RPBE//rev-vdW-DF2 predicts that the reaction AlH(CH3)Cl* → Al(CH3)Cl* + H* on Al-terminated Al3Ti(110) has an activation barrier from the adsorbed reactant of 0.36 eV and an energy of the transition state relative to the gas-phase reactant of -0.77 eV. r2SCAN-D4//ωB97X-D3(BJ) gives the gas-phase ion-pair formation e⁻ + MgCp(SMe) → Mg(SMe)⁺ + Cp⁻ + e⁻ (remark: not checked against measurements) a thermochemical threshold energy at 0 K of 8.85 eV. r2SCAN meta-GGA gives an In atom (bonded to 5 O at 2.02 to 2.52 Å) in amorphous 2:1:1 indium-gallium-zinc oxide (quenched sample no. 2, free of defects) (remark: such values missed their lab check, which had only other elements; a learned potential made the glass) a quadrupole coupling C_Q of ¹¹⁵In of -228 MHz and a field-gradient asymmetry η of 0.41. r2SCAN+rVV10//rev-vdW-DF2 predicts that the surface step cyclo[CH(SiI3)CHCHCHCH]* → (Cp)* + SiI3* on the Si-terminated C54-TiSi2(111) surface (remark: the same calculation in rev-vdW-DF2 missed its lab check; a lower path, on which other bonds change too, may exist) has an activation barrier from the adsorbed reactant of 1.09 eV and an energy of the transition state relative to the gas-phase reactant of 0.11 eV.